First-principles data

| crystal | system | functional | remark | Cl 2p3/2 BE (vs. E_F, one-point calibration to experiment) [eV] |
|---|---|---|---|---|
| pristine TiN(100) | Cl atom (in CH3AlCl; bonded to Al, and to Ti of the surface) of the adsorbed product of the step AlMe2Cl → AlMeCl* + Me*, surface coverage 0.86 nm⁻² | r²SCAN ΔSCF on r²SCAN+rVV10 geometries | its lab check passed, but had no case like this; the program warned about the relaxation's electronic state; the product may have lower forms | 199.64 |